Computed values

formula, system, functional, remark, result
Al_6/TiN(100) (clean surface), energetically best arrangement flat on the substrate, r²SCAN+rVV10, -, minimum Al–Al distance within the cluster 2.85 Å; distance to the nearest surface N atom 1.95 Å; sum of the Bader charges of the cluster atoms 2.42 e; Σm_Hirshfeld over the cluster atoms (spin only) 0.0 μ_B; cluster adhesion energy referenced to the unrelaxed gas-phase cluster in its supported shape (positive means bound) 10.61 eV
"a 2-atom Al cluster on Ru(0001), with a full layer of H in fcc hollows", lowest flat-lying form, r²SCAN+rVV10, -, minimum Al–Al distance within the cluster 2.54 Å; distance to the nearest surface H atom 1.97 Å; Σm_Hirshfeld over the cluster atoms (spin only) 0.0 μ_B; cluster adhesion energy referenced to the unrelaxed gas-phase cluster in its supported shape (positive means bound) 5.11 eV
Al_5 cluster on the bare buckled-dimer Ge(100) surface in its p(2×2) cell, most favorable stacked or standing-up configuration, r²SCAN+rVV10, -, minimum Al–Al distance within the cluster 2.50 Å; distance to the nearest surface Ge atom 2.43 Å; sum of the Bader charges of the cluster atoms 3.31 e; Σm_Hirshfeld over the cluster atoms (spin only) 0.5 μ_B; cluster adhesion energy referenced to the unrelaxed gas-phase cluster in its supported shape (positive means bound) 8.56 eV
Al_3 on the (101) surface of α-cristobalite SiO2 bearing 4.9 F atoms per nm², energetically best arrangement flat on the substrate, r²SCAN+rVV10, -, minimum Al–Al distance within the cluster 2.50 Å; distance to the nearest surface F atom 3.49 Å; sum of the Bader charges of the cluster atoms 0.12 e; Σm_Hirshfeld over the cluster atoms (spin only) 0.9 μ_B; cluster adhesion energy referenced to the unrelaxed gas-phase cluster in its supported shape (positive means bound) 0.34 eV
adsorbed Al cluster of size n = 4 on Cu(100), energetically best arrangement flat on the substrate, r²SCAN+rVV10, -, minimum Al–Al distance within the cluster 2.66 Å; distance to the nearest surface Cu atom 2.42 Å; sum of the Bader charges of the cluster atoms 3.23 e; Σm_Hirshfeld over the cluster atoms (spin only) 0.0 μ_B; cluster adhesion energy referenced to the unrelaxed gas-phase cluster in its supported shape (positive means bound) 9.73 eV
a 6-atom Al cluster on monolayer 1T-PtSe2, lowest flat-lying form, r²SCAN+rVV10, -, minimum Al–Al distance within the cluster 2.53 Å; distance to the nearest surface Se atom 2.51 Å; Σm_Hirshfeld over the cluster atoms (spin only) 0.0 μ_B; cluster adhesion energy referenced to the unrelaxed gas-phase cluster in its supported shape (positive means bound) 5.74 eV
a 6-atom Al cluster on monolayer MoS2, lowest flat-lying form, r²SCAN+rVV10, -, minimum Al–Al distance within the cluster 2.62 Å; distance to the nearest surface S atom 2.34 Å; sum of the Bader charges of the cluster atoms 2.14 e; Σm_Hirshfeld over the cluster atoms (spin only) 0.0 μ_B; cluster adhesion energy referenced to the unrelaxed gas-phase cluster in its supported shape (positive means bound) 2.82 eV
Al_6 cluster on uncovered β-Si3N4(0001), most favorable stacked or standing-up configuration, r²SCAN+rVV10, "the surface is metastable, as it has a lower form", minimum Al–Al distance within the cluster 2.50 Å; distance to the nearest surface N atom 1.87 Å; Σm_Hirshfeld over the cluster atoms (spin only) 0.0 μ_B; cluster adhesion energy referenced to the unrelaxed gas-phase cluster in its supported shape (positive means bound) 17.28 eV